When fcc Rh(100) roughened by 0.75 monolayer of its own atoms on random lattice sites (mean of 2 samples, 116 Å² surface cell) is calculated with LAK + Boltzmann transport (remark: the same calculation in r2SCAN missed its lab check), the diffuseness 1 - p of electron scattering (share of drift momentum lost, 0 if specular) is 0.872 and the added resistivity times thickness per surface of a thick film is 5.75 μΩ cm nm. When the reaction O-H* + Hf(MeCp)2Me2 → O-Hf(MeCp)Me2* + MeCpH (Hf(MeCp)2Me2 = dimethylbis(methylcyclopentadienyl)hafnium) at a full inhibitor layer of butanethiol (bound by BuSH + OH* → C4H9S* + H2O; 3.3 per nm²) on amorphous HfO2 surface bearing 6.7 OH groups per nm² (lateral cell area 1.19 nm², under 10 Pa of gas) is calculated with transition-state theory on optB88-vdW//r2SCAN+rVV10 (remark: not checked against measurements; a higher saddle may lie on the way; a surface atom is drawn up, over an unknown barrier; an unconfirmed saddle; one patch of a glass that a learned potential made; with estimated vibrations), the log10 of the rate constant of the reaction from the adsorbed state in s⁻¹ (250 °C) is -15.7. When an In atom (with a share of the trapped electrons; neighbours O at 2.09, 2.10 and 2.15 Å; nearest metal In at 2.68 Å; 1.49 Å from the defect) at an O vacancy (charge 0; the missing O was bonded to 3 In and 1 Ga; nearest metals In at 1.5 Å, In at 2.1 Å, In at 2.4 Å, Ga at 2.8 Å and In at 3.7 Å) in InGaZnO4 quenched into the amorphous state at 270 K ps⁻¹ is calculated with HSE06 on r2SCAN geometries (remark: such values missed their lab check, which had only other elements; a learned potential made the glass), the quadrupole coupling C_Q of ¹¹⁵In is 260 MHz and the field-gradient asymmetry η is 0.15. When Si-site B at the (111) ISF in Si (space group Fd-3m, #227) (charge state 0, carrier included as in heavily doped material, relative to the bulk site) is calculated with HSE06 on r2SCAN geometries (VASP) (remark: not checked against measurements; the cell has little or no gap; may be wrong, to judge by measurements), the site energy (0.4 Å from the fault's middle, in hexagonal stacking) is -0.023 eV, the site energy (2.8 Å from the fault's middle, in hexagonal stacking) is -0.018 eV and the site energy (3.6 Å from the fault's middle, in cubic stacking) is -0.042 eV.